Calculated properties

When Ag2Bi2O2SeS (P4mm) is calculated with r2SCAN meta-GGA, the electron band mass is 0.26 m_e.

We ran r²SCAN+U on Ba2LaMoO6 (P21/c) and found that its electron band mass is 1.10 m_e.

We ran r²SCAN+rVV10 on Rb3Ba2USe6 (C2/m) and found that its electron band mass is 6.60 m_e.

When AgNa₅As₂ (P6₃/mmc) is calculated with r²SCAN+rVV10, the electron band mass is 0.22 m_e.

When Ba2La2MgTi3O12 (R-3m) is calculated with r2SCAN meta-GGA, the electron band mass is 1.30 m_e.

When GaHgTeCl (P3m1) is calculated with r²SCAN+rVV10, the electron band mass is 0.36 m_e.

When CrNaF₆ (P1̄) is calculated with r²SCAN+U, the electron band mass is 12.00 m_e.

We ran r2SCAN meta-GGA on Ca2Mg2As2O (I4/mmm) and found that its electron band mass is 0.25 m_e.

When C₇H₆N₂O₃ (P2₁/c) is calculated with r²SCAN+rVV10, the electron band mass is 3.60 m_e.

We ran r²SCAN+U on Pb₂NiP₂O₈ (P2₁/c) and found that its electron band mass is 6.90 m_e.

We ran r²SCAN+U on Sr₂Mn₃H₂P₄O₁₆ (P2₁/c) and found that its electron band mass is 0.53 m_e.

When NiCa₂PoO₆ (P2₁/c) is calculated with r²SCAN+U, the electron band mass is 0.75 m_e.

We ran r²SCAN+rVV10 on CeBa₃S₇ (Imm2) and found that its electron band mass is 34.00 m_e.

When MgCaS₂ (Cmcm) is calculated with r2SCAN meta-GGA, the electron band mass is 0.61 m_e.

When In₃PS₃ (Pmn2₁) is calculated with r²SCAN+rVV10, the electron band mass is 0.19 m_e.

We ran r2SCAN meta-GGA on lanthanum fluoride selenide (P6₃/mmc) and found that its electron band mass is 0.48 m_e.

We ran r2SCAN meta-GGA on GdOCl (P4/nmm) and found that its electron band mass is 2.90 m_e.

We ran r²SCAN+rVV10 on CdPb₂O₂F₂ (C2/m) and found that its electron band mass is 0.50 m_e.

We ran r2SCAN meta-GGA on SnHg₂SiP₄ (I4̄) and found that its electron band mass is 0.08 m_e.

We ran r2SCAN meta-GGA on Al₄ZnAs₄Se (R3m) and found that its electron band mass is 0.37 m_e.

We ran r²SCAN+U+rVV10 on VNaK₂I₆ (R3̄) and found that its electron band mass is 6.20 m_e.

When HfSr₂O₄ (Pbam) is calculated with r2SCAN meta-GGA, the electron band mass is 0.60 m_e.

We ran r²SCAN+rVV10 on UTl₃Br₂Cl₆ (C2/m) and found that its electron band mass is 12.00 m_e.

We ran r2SCAN meta-GGA on silver tetrachloropalladate (Cmce) and found that its electron band mass is 3.70 m_e.